First-principles data

At the PBEsol on HSE06 geometries level, substitutional vanadium on the Al site in alpha-aluminum oxide (charge 0, spin 1, about C3 symmetry, nucleus: Al with 6 O at 1.84 to 1.98 Å, 3.24 Å from the atom with the most spin, mean of 3 alike) shows a quadrupole coupling eQVzz/h of ²⁷Al of 2.24 MHz and a net spin on the atom (in its Voronoi cell) of 0.004 electrons.

According to rev-vdW-DF2, Al(CH3CH(CH2)CH3)2Cl adsorbed on Al/Cu-terminated θ-CuAl2(101) has a zero-point energy change on adsorption of -0.01 eV, a net Bader charge on the adsorbate of -0.29 e, a work function change on adsorption (one adsorbate per 1.88 nm²) of -0.02 eV and a highest harmonic wavenumber of the adsorbate of 3000 cm-1.

At the DFT-HSE06 level, the O interstitial at SiO₂/4H-SiC interfaces on the two polar faces (depth 7.2 Å into 4H-SiC measured from interface 1, the (0001) Si face of 4H-SiC facing SiO₂, 1 C and 2 Si bonding partners at charge +2, 4 Si at charge -2) (remark: one site in one model; a metastable level; this method missed its lab check) shows a transition level above valence band of 4H-SiC (-1/-2) of 0.91 eV, a transition level below conduction band of 4H-SiC (-1/-2) of 2.23 eV, a transition level above valence band of amorphous SiO2 (-1/-2) of 2.97 eV and a transition level below conduction band of amorphous SiO2 (-1/-2) of 4.50 eV.

At the r²SCAN+rVV10 level, the reaction O-H* + SnH4 → O-SnH3* + H2 (first ligand exchange) on hydroxylated rutile SnO₂(110) with 4.7 terminal OH and 4.7 μ-OH per nm² (lateral cell area of 1.29 nm²) (remark: this method missed its lab check on barriers; sensitive to the slab's thickness) shows an activation barrier (from the adsorbed state) of 0.96 eV, a transition-state energy (relative to the separated reactants) of 0.66 eV, a reverse barrier (from the adsorbed products) of 0.93 eV and an overall barrier (largest rise from any state to a later one, desorption included) of 0.96 eV.

According to DFT-r2SCAN, Ni on Ti's site in rutile TiO2 (space group P42/mnm) (net spin 0 μB at charge 0 and 1 μB at charge -1) (remark: the same atoms are lower as another defect; the spin is unsure; a lower electronic state was found; depends on the cell's size; the host also self-traps holes; such barriers missed their lab check, and real ones can be far lower) has a classical capture barrier from the configuration-coordinate curves (hole capture at charge -1) of 0.09 eV and a Marcus capture barrier (hole capture at charge -1) of 0.08 eV.

At the r²SCAN with semicore states level, an O atom (bonded to 2 Ga and 1 Zn at 1.83 to 1.96 Å) in a-In–Ga–Zn–O with cation ratio In:Ga:Zn = 1:3:6 (no defects, quench #6) (remark: such values missed their lab check; a learned potential made the glass) shows a quadrupole coupling C_Q of ¹⁷O of 5.12 MHz.

According to r²SCAN+rVV10, a rearranged form of bare monoclinic ZrO2(001), after replacing 5.6 O per nm² by S (A = 1.07 nm² per surface cell) (remark: a rebuilt layer, which a real surface needn't reach) has a mean Bader charge before the modification (surface Zr bonded to 2 S of the added atoms) of 2.61 e, a mean Bader charge after the modification (surface Zr bonded to 2 S of the added atoms) of 2.48 e, a mean length of the intact back bonds to O before the modification (surface Zr bonded to 2 S of the added atoms) of 2.156 Å and a mean length of the intact back bonds to O after the modification (surface Zr bonded to 2 S of the added atoms) of 2.163 Å.

At the r²SCAN on HSE06 geometries level, a nearest-neighbor Ti_Hf–Liᵢ pair in baddeleyite-type hafnia (charge -1, spin 1, about C1 symmetry, nucleus: Hf with 7 O at 2.06 to 2.25 Å, 3.53 Å from the atom with the most spin) shows a net spin on the atom (in its Voronoi cell) of 0.006 electrons.

At the RPBE//rev-vdW-DF2 level, the elementary step HCHO* ⟶ HCO* + H* on a Ru(0001) surface precovered with trimethylenemethane, C(CH2)3, at 2.9 nm⁻² (1.02 nm² cell, tmm: trimethylenemethane) (remark: not checked against measurements; an adsorbed state may be short-lived) shows a reaction energy (each species adsorbed separately) of -0.21 eV.

According to r²SCAN+rVV10, the band of the symmetric C-H stretch of CH2 bonded to two C (one mode per cell) at the reacting site after the step Si-H* + Ru(EtCp)(dmpd) → Si-Ru(EtCp)* + Hdmpd (dmpd = 2,4-dimethylpentadienyl) on H-terminated Si(100)-(2×1) (one H per dimer atom) (A_cell = 1.2 nm²) (remark: the product may have lower forms) has a harmonic wavenumber of 2979 cm-1, an anharmonic wavenumber (Morse estimate) of 2844 cm-1 and a harmonic wavenumber with D in place of H of 2170 cm-1.

According to rev-vdW-DF2, the band of the symmetric C-H stretch of CH3 bonded to N (mixed with the C-H stretch of CH3 bonded to N; the lower in wavenumber of 2 such; 4 modes per cell) at the reacting site after the step N-H* + Hf(NMe2)4 → N-Hf(NMe2)3* + HNMe2 on amorphous Si3N4 with 4.3 NH2 and 4.3 NH per nm² (1.2 nm² cell) (remark: such values missed their lab check in r2SCAN+rVV10; one small patch, and a learned potential made the glass; the product may have lower forms) has a harmonic wavenumber (intensity-weighted mean) of 2837 cm-1.

According to DFT-HSE06, a nearest-neighbor Ca_Al–Ti_Al pair in wurtzite aluminum nitride (charge +1, spin 1/2, about C1 symmetry, nucleus: N with 4 Al at 1.85 to 1.90 Å, 2.79 Å from the atom with the most spin) has a principal ¹⁴N hyperfine value (smallest in size) of 0.31 MHz, a principal ¹⁴N hyperfine value (middle in size) of 0.33 MHz, a principal ¹⁴N hyperfine value (largest in size) of 9.46 MHz and a core-polarization part of the isotropic ¹⁴N hyperfine coupling of -2.88 MHz.